- monoclinic hafnium(IV) oxide, sulfur-on-oxygen substitution paired with an indium-on-hafnium substitution, charge +3, on the O site with 4 Hf at 2.14 to 2.25 Å, atom: In with 6 O at 2.04 to 2.46 Å and 1 S at 2.59 Å, part of the defect: DFT-r2SCAN Bader charge of In (ground state) 1.90 e
- bare InP(110) surface, surface In atom (bonded to 2 P, and to N of the adsorbate; 0.7 Å below the adsorbate-free surface's top heavy atom) beside reacted NF3 (split into N (on In and P), 2 × F (on P) and F (on In)), coverage 0.68 × 10¹⁴ cm⁻²: r²SCAN on r²SCAN+rVV10 geometries (remark: other products may be lower) Bader charge of In (ground state) 1.11 e, Bader charge of In (with the core hole, counting its charge) 1.26 e